Crystal & Case & Functional & Remark & Result \\
\hline
amorphous InGaZnO4 (cooled at 3 K/ps) & In atom (neighbours O at 1.98, 2.05, 2.06, 2.25 and 2.32 Å; nearest metal Zn at 2.91 Å), defect-free, quenched sample 3 & HSE06 ΔSCF on r2SCAN geometries & not checked against measurements; a learned potential made the glass & In 3d core-level shift (CLS) from the mean In binding energy in the pristine film -0.32 eV \\
amorphous In-Zn mixed oxide with a molar In-to-Zn ratio of 2:1 & In atom (neighbours O at 2.01, 2.10, 2.11 and 2.15 Å; nearest metal In at 3.33 Å; 2.13 Å from the defect) at an O vacancy (charge +2; the missing O was bonded to 3 In; nearest metals In at 2.1 Å, In at 2.6 Å, In at 3.4 Å, In at 3.5 Å and In at 3.5 Å) & HSE06 ΔSCF on r2SCAN geometries & not checked against measurements; a learned potential made the glass; without the cell's charged background, about 0.2 eV higher per unit of positive charge & In 3d core-level shift (CLS) from the mean In binding energy in the pristine film 0.53 eV \\
a-In–Ga–Zn–O with cation ratio In:Ga:Zn = 2:1:1 & In atom (with a share of the trapped electrons; neighbours O at 2.13, 2.24, 2.27 and 2.35 Å; nearest metal Zn at 2.73 Å; 3.96 Å from the defect) at interstitial H (charge -1; as a hydroxyl; nearest metals Ga at 2.4 Å, In at 2.7 Å, In at 2.9 Å, Zn at 2.9 Å and In at 3.1 Å) & HSE06 ΔSCF on r2SCAN geometries & not checked against measurements; a learned potential made the glass; the structure isn't a minimum in HSE06; it may ionize in a larger cell; metals trap two of the electrons, and in HSE06 such forms are almost never as stable as charge +1; includes a lasting rearrangement of the glass; without the cell's charged background, about 0.2 eV higher per unit of positive charge & In 3d core-level shift (CLS) from the mean In binding energy in the pristine film -0.66 eV \\
amorphous In2O3 & In atom (with a share of the trapped electrons; neighbours O at 2.12, 2.16, 2.21, 2.35 and 2.63 Å; nearest metal In at 3.11 Å; 2.0 Å from the defect) at an O vacancy (charge 0; the missing O was bonded to 4 In; nearest metals In at 2.0 Å, In at 2.0 Å, In at 2.4 Å, In at 2.7 Å and In at 4.0 Å) & r2SCAN ΔSCF & not checked against measurements; a learned potential made the glass; it may ionize in a larger cell & In 3d core-level shift (CLS) from the mean In binding energy in the pristine film -0.36 eV \\
a-In–Ga–Zn–O with cation ratio In:Ga:Zn = 5:1:3 & In atom (with a share of the trapped electrons; neighbours O at 2.15, 2.26, 2.29, 2.38 and 2.65 Å; nearest metal In at 3.04 Å; 4.92 Å from the defect) at an O vacancy holding one H (charge -1; as H on metal; the missing O was bonded to 3 In and 1 Zn; nearest metals In at 1.7 Å, Zn at 2.1 Å, In at 2.5 Å, In at 2.6 Å and In at 3.4 Å) & HSE06 ΔSCF on r2SCAN geometries & not checked against measurements; a learned potential made the glass; it may ionize in a larger cell; metals trap two of the electrons, and in HSE06 such forms are almost never as stable as charge +1; without the cell's charged background, about 0.2 eV higher per unit of positive charge & In 3d core-level shift (CLS) from the mean In binding energy in the pristine film -0.29 eV \\
a-In–Ga–Zn–O with cation ratio In:Ga:Zn = 2:1:2 & In atom (neighbours O at 2.03, 2.04, 2.10, 2.22 and 2.53 Å; nearest metal Zn at 3.04 Å; 2.27 Å from the defect) at an O vacancy (charge +2; the missing O was bonded to 2 In and 2 Zn; nearest metals Zn at 1.8 Å, In at 2.3 Å, Zn at 2.9 Å, In at 2.9 Å and Zn at 3.2 Å) & LAK ΔSCF on r2SCAN geometries & not checked against measurements; a learned potential made the glass; without the cell's charged background, about 0.2 eV higher per unit of positive charge & In 3d core-level shift (CLS) from the mean In binding energy in the pristine film 0.13 eV \\
amorphous In-Ga mixed oxide with a molar In-to-Ga ratio of 1:2 & In atom (with a share of the trapped electrons; neighbours O at 2.01, 2.10 and 2.22 Å; nearest metal Ga at 2.49 Å; 2.19 Å from the defect) at an O vacancy (charge 0; the missing O was bonded to 1 In and 2 Ga; nearest metals Ga at 1.6 Å, Ga at 1.8 Å, In at 2.2 Å, Ga at 3.2 Å and Ga at 3.5 Å) & r2SCAN ΔSCF & not checked against measurements; a learned potential made the glass & In 3d core-level shift (CLS) from the mean In binding energy in the pristine film -0.25 eV \\
a-In–Ga–Zn–O with cation ratio In:Ga:Zn = 2:2:1 & In atom (neighbours O at 2.13, 2.21, 2.23, 2.26 and 2.31 Å; H at 1.82 Å; nearest metal In at 3.06 Å; 1.82 Å from the defect) at interstitial H (charge -1; as H on metal; nearest metals In at 1.8 Å, In at 2.1 Å, Ga at 3.3 Å, Zn at 3.4 Å and In at 3.6 Å) & LAK ΔSCF on r2SCAN geometries & not checked against measurements; a learned potential made the glass; usually not the lowest form at this charge; without the cell's charged background, about 0.2 eV higher per unit of positive charge & In 3d core-level shift (CLS) from the mean In binding energy in the pristine film -0.23 eV \\
amorphous In-Ga mixed oxide with a molar In-to-Ga ratio of 3:1 & In atom (with a share of the trapped electrons; neighbours O at 2.14, 2.18, 2.23 and 2.35 Å; nearest metal Ga at 2.70 Å; 3.79 Å from the defect) at an O vacancy holding one H (charge -1; as H on metal; the missing O was bonded to 1 In and 2 Ga; nearest metals Ga at 1.8 Å, In at 2.0 Å, Ga at 2.7 Å, Ga at 3.0 Å and Ga at 3.5 Å) & r2SCAN ΔSCF & not checked against measurements; a learned potential made the glass; it may ionize in a larger cell; metals trap two of the electrons, and in HSE06 such forms are almost never as stable as charge +1; without the cell's charged background, about 0.2 eV higher per unit of positive charge & In 3d core-level shift (CLS) from the mean In binding energy in the pristine film -0.52 eV \\
amorphous In-Zn oxide (In:Zn = 1:3) & In atom (with a share of the trapped electrons; neighbours O at 2.16, 2.19, 2.22 and 2.28 Å; nearest metal Zn at 2.77 Å; 1.89 Å from the defect) at an O vacancy (charge 0; the missing O was bonded to 2 In and 2 Zn; nearest metals Zn at 1.5 Å, In at 1.9 Å, In at 2.4 Å, Zn at 2.6 Å and Zn at 3.0 Å) & HSE06 ΔSCF on r2SCAN geometries & not checked against measurements; a learned potential made the glass; it may ionize in a larger cell; includes a lasting rearrangement of the glass & In 3d core-level shift (CLS) from the mean In binding energy in the pristine film -0.61 eV \\
amorphous In-Ga-Zn oxide (In:Ga:Zn = 1:1:2) & In atom (neighbours O at 2.03, 2.11, 2.18, 2.22 and 2.31 Å; nearest metal In at 3.00 Å; 2.0 Å from the defect) at an O vacancy (charge +2; the missing O was bonded to 2 In and 2 Zn; nearest metals In at 2.0 Å, Zn at 2.4 Å, In at 2.5 Å, Zn at 3.2 Å and Zn at 3.3 Å) & HSE06 ΔSCF on r2SCAN geometries & not checked against measurements; a learned potential made the glass; includes a lasting rearrangement of the glass; without the cell's charged background, about 0.2 eV higher per unit of positive charge & In 3d core-level shift (CLS) from the mean In binding energy in the pristine film 0.46 eV \\
In$_{0.5}$Ga$_{0.5}$As coherently grown on (001)-oriented InP & In atom (bonded to 4 P at 2.55 to 2.56 Å; 6.7 Å into the InP from the interface) in a stack & PBEsol ΔSCF on HSE06 geometries & atoms' shifts narrowly missed their lab check; one small model of the interface; the alloy is an ordered stand-in; includes this model's interface dipole & In 3d binding energy shift relative to the average inside the In$_{0.5}$Ga$_{0.5}$As layer 0.13 eV; In 3d XPS shift (initial-state part, referenced to the average peak position inside the In$_{0.5}$Ga$_{0.5}$As) 0.05 eV; total minus initial-state In 3d core-level shift (both relative to the mean line inside the In$_{0.5}$Ga$_{0.5}$As) 0.08 eV \\
amorphous In-Ga-Zn oxide (In:Ga:Zn = 1:4:1) & In atom (with a share of the trapped electrons; neighbours O at 2.13, 2.18, 2.20 and 2.26 Å; nearest metal Ga at 2.65 Å; 4.54 Å from the defect) at interstitial H (charge -1; as a hydroxyl; nearest metals Ga at 2.4 Å, In at 2.4 Å, Ga at 2.6 Å, Ga at 2.7 Å and Ga at 3.3 Å) & HSE06 ΔSCF on r2SCAN geometries & not checked against measurements; a learned potential made the glass; metals trap two of the electrons, and in HSE06 such forms are almost never as stable as charge +1; includes a lasting rearrangement of the glass; without the cell's charged background, about 0.2 eV higher per unit of positive charge & In 3d core-level shift (CLS) from the mean In binding energy in the pristine film -0.61 eV \\
a-In–Ga–Zn–O with cation ratio In:Ga:Zn = 10:1:1 & In atom (with a share of the trapped electrons; neighbours O at 2.11, 2.11, 2.14 and 2.33 Å; nearest metal In at 3.01 Å; 2.08 Å from the defect) at an O vacancy (charge 0; the missing O was bonded to 4 In; nearest metals In at 1.9 Å, In at 2.1 Å, In at 2.3 Å, In at 2.3 Å and In at 3.4 Å) & LAK ΔSCF on r2SCAN geometries & not checked against measurements; a learned potential made the glass & In 3d core-level shift (CLS) from the mean In binding energy in the pristine film -0.15 eV \\
a-In–Ga–Zn–O with cation ratio In:Ga:Zn = 4:2:3 & In atom (neighbours O at 2.08, 2.11, 2.14, 2.14 and 2.24 Å; nearest metal In at 3.19 Å), sample 3, generated by quenching, no defect introduced & r2SCAN ΔSCF & not checked against measurements; a learned potential made the glass & In 3d core-level shift (CLS) from the mean In binding energy in the pristine film -0.01 eV \\
amorphous In-Ga oxide (In:Ga = 1:5) & In atom (with a share of the trapped electrons; neighbours O at 2.16, 2.19, 2.48 and 2.56 Å; nearest metal Ga at 2.61 Å; 1.82 Å from the defect) at an O vacancy holding one H (charge -1; as H on metal; the missing O was bonded to 3 Ga; nearest metals Ga at 1.6 Å, In at 1.8 Å, Ga at 2.1 Å, Ga at 3.1 Å and Ga at 3.4 Å) & LAK ΔSCF on r2SCAN geometries & not checked against measurements; a learned potential made the glass; metals trap two of the electrons, and in HSE06 such forms are almost never as stable as charge +1; without the cell's charged background, about 0.2 eV higher per unit of positive charge & In 3d core-level shift (CLS) from the mean In binding energy in the pristine film -0.59 eV \\